DFT (r2SCAN) gives Mo2CoRh5 intermetallic (Amm2) a total magnetic moment per atom of 0.00 Bohr magnetons per atom.

DFT (r2SCAN) gives Ca2NiAg (Amm2) a plasma energy of 3.97 eV, a v_F,rms of 5.90 ×10⁵ m/s, a resistivity–mean free path product (ρλ) of 19.3 ×10⁻¹⁶ Ω m², a smallest intraband plasma frequency of 3.17 eV, a ħω_p (max) of 4.94 eV and a ρλ product along the best axis of 12.9 ×10⁻¹⁶ Ω m².

DFT (r2SCAN) gives Y8P3S4 (C2/m) an elastic constant C11 of 209 GPa, an elastic constant C12 of 29.4 GPa, an elastic constant C13 of 30.9 GPa, an elastic constant C22 of 202 GPa, an elastic constant C23 of 32.1 GPa and an elastic constant C33 of 200 GPa.

r²SCAN shifted to the HSE06 gap+SOC gives the bismuth zinc titanium oxide Bi2ZnTiO6 (P4mm) a theoretical energy difference ΔE (absorption onset minus band gap) of 0.72 eV, an E_onset (direct absorption, α = 10/μm) of 3.27 eV, an optical absorption coefficient for vertical transitions at a wavelength of 589 nm of 0.00 per μm and an ideal solar conversion efficiency of a 0.5 micron thick PV cell without phonon-assisted absorption of 3.1 %.

DFT (r2SCAN) predicts that Sr3Au4In2 intermetallic (C2/m) has a D(E_F) of 0.58 per eV per atom.

DFT (r2SCAN) predicts that L12 TaIr3 (Pm-3m) has a reflectance at 450 nm of 59 %, a reflectance at 550 nm of 58 %, a reflectance at 633 nm of 53 % and a reflectance at 650 nm of 52 %.

r²SCAN+rVV10 shifted to the HSE06 gap predicts that the terbium rhodium bromide Tb7RhBr12 (R-3) (remark: 4f levels left out) has a theoretical energy difference ΔE (absorption onset minus band gap) of 0.02 eV, an E_onset (direct absorption, α = 10/μm) of 0.71 eV, an optical absorption coefficient for vertical transitions at a wavelength of 589 nm of 14 per μm and an ideal solar conversion efficiency of a 0.5 micron thick PV cell without phonon-assisted absorption of 12.8 %.

DFT (r2SCAN) predicts that NiRh2S4 (Fd-3m) has a bulk modulus of 98.9 GPa.

hybrid DFT (HSE06) gives C8H20ClCrNO3 (C2) a theoretical E_g of 4.63 eV.

r²SCAN+rVV10 gives the praseodymium dysprosium ytterbium sulfide PrDyYb2S6 (P21/m) a distance between the nearest ytterbium and sulfur atoms of 2.63 angstrom, a distance between the nearest dysprosium and sulfur atoms of 2.68 angstrom and a distance between the nearest praseodymium and sulfur atoms of 2.92 angstrom.

DFT (r2SCAN) gives HfZr5Si4 (P4/m) an elastic constant C16 of -0.6 GPa.

DFT (r2SCAN) gives HfNb2Pd intermetallic (P4mm) an interband imaginary permittivity ε″ at 0.5 eV of 68, an interband imaginary permittivity ε″ at 0.75 eV of 79, an interband imaginary permittivity ε″ at 1 eV of 58, an interband imaginary permittivity ε″ at 1.25 eV of 40, an interband imaginary permittivity ε″ at 1.5 eV of 36 and an interband imaginary permittivity ε″ at 2 eV of 28.

DFT (r2SCAN) gives Ca5Ag4Au (P4/mmm) a formation enthalpy of -0.39 eV/atom.

hybrid DFT (HSE06) predicts that the sodium silver plutonium bromide Na2AgPuBr8 (P2/m) has a theoretical direct gap E_g^dir of 0.91 eV.

DFT (r2SCAN) gives MgTeO4 (Pnc2) a volume per atom of 11.0 Å³/atom.

DFT (r2SCAN) gives the titanium vanadium silicide Ti2VSi6 (C222) a plasma energy of 4.18 eV, a v_F,rms of 5.45 ×10⁵ m/s, a resistivity–mean free path product (ρλ) of 16.3 ×10⁻¹⁶ Ω m², a smallest intraband plasma frequency of 3.81 eV, a ħω_p (max) of 4.40 eV and a ρλ product along the best axis of 14.2 ×10⁻¹⁶ Ω m².

DFT (r2SCAN) gives AlSiP (P3m1) a conduction-band density-of-states effective mass of 1.1 m0, an effective density of states at the conduction band edge at 300 K of 2.7e+19 per cm³, an energy separation between the two lowest conduction bands of 0.44 eV, an effective mass (holes) of 0.53 m0, a density-of-states mass m_d* for holes of 1.3 m0 and a 300 K effective density of valence-band states N_V of 3.8e+19 per cm³.

r²SCAN shifted to the HSE06 gap predicts that Ca3Al2(SeO3)6 (R-3c) has a n_o(589 nm) of 1.91 and a RI at 589 nm (along c) of 1.77.

r²SCAN+rVV10 gives AuAc3SiS7 (P63) a formation enthalpy of -1.90 eV/atom.

r²SCAN shifted to the HSE06 gap+SOC gives CdIBr (P3m1) a n_o(589 nm) of 2.25 and a RI at 589 nm (along c) of 2.19.

r²SCAN+rVV10 gives SrBaSiSe4 (P21/m) a size of the Sr NMR quadrupolar coupling C_Q of 25.0 MHz, a maximum strontium nuclear quadrupole resonance (NQR) frequency of 3.92 MHz, a main component V_zz of the EFG tensor at Si of 0.55 ×10²¹ V/m² and a silicon electric field gradient (EFG) asymmetry parameter of 0.25.

r²SCAN+rVV10 gives the barium zirconium sulfide BaZr4S8 (R-3m) a D(E_F) of 0.37 per eV per atom.

DFT (r2SCAN) gives the europium titanium nitride EuTiN2 (Pmmn) a main component V_zz of the EFG tensor at Eu of -4.42 ×10²¹ V/m², a europium electric field gradient (EFG) asymmetry parameter of 0.73, a size of the Eu NMR quadrupolar coupling C_Q of 96.5 MHz, a maximum europium nuclear quadrupole resonance (NQR) frequency of 26.7 MHz, a main component V_zz of the EFG tensor at Ti of -1.98 ×10²¹ V/m² and a titanium electric field gradient (EFG) asymmetry parameter of 0.63.

In the lab, AlNi (Pm-3m) shows a bulk modulus of 166 GPa. DFT (r2SCAN) predicts that B2 AlNi has a bulk modulus B of 178 GPa.

DFT (r2SCAN) gives Ca2AgAl intermetallic (P21/m) a ratio of absorption cross-section to particle volume for a small sphere suspended in water at wavelengths of 400 to 700 nm of 43 μm²/μm³ and a ratio of absorption cross-section to particle volume for a small sphere suspended in water at wavelengths of 700 to 1350 nm of 4.3 μm²/μm³.

DFT (r2SCAN) gives Zr3RuIr2 intermetallic (Cmmm) a real part of the dielectric function at 633 nm of 2.7 and an imaginary part of the dielectric constant at a wavelength of 633 nm of 24.

r²SCAN shifted to the HSE06 gap predicts that BaZnBe2B2O6F2 (P-3) has a n_∞ of 1.66, an ion-clamped dielectric constant of 2.77, a refractive index at 589 nm of 1.68, a long-wavelength birefringence of 0.038, a refractive-index anisotropy at 589 nm of 0.039 and an Abbe number (ν_d) of 82.

DFT (r2SCAN) gives La2Cu3Zn6 intermetallic (P-62m) a D(E_F) of 0.54 per eV per atom.

r²SCAN+rVV10 gives C7H16NPSi (P21/m) a main component V_zz of the EFG tensor at N of -6.97 ×10²¹ V/m², a nitrogen electric field gradient (EFG) asymmetry parameter of 0.65, a size of the N NMR quadrupolar coupling C_Q of 3.45 MHz, a maximum nitrogen nuclear quadrupole resonance (NQR) frequency of 3.14 MHz, a main component V_zz of the EFG tensor at Si of 5.79 ×10²¹ V/m² and a silicon electric field gradient (EFG) asymmetry parameter of 0.03.

DFT (r2SCAN) gives La3In2Ga4 intermetallic (C2/m) a real part of the dielectric function at 633 nm of 4.1 and an imaginary part of the dielectric constant at a wavelength of 633 nm of 16.

r²SCAN+rVV10 predicts that Ag(NH3)2F·2NH3 (Pnna) has an electron effective mass m* of 0.71 m0.

DFT (r2SCAN) gives the barium palladium bismuth phosphide BaPd4BiP2 (P4/mmm) an electronic density of states N(E_F) with SO coupling of 0.58 per eV per atom.